Computed values

| compound | space group | system | functional | local spin population from Voronoi analysis [electrons] |
|---|---|---|---|---|
| diamond cubic silicon | Fd-3m | S_{Si}–O_{i} pair, charge +1, spin 1/2, about C1 symmetry, nucleus: Si with 4 Si at 2.35 to 2.36 Å, 3.66 Å from the atom with the most spin | PBEsol on HSE06 geometries | 0.025 |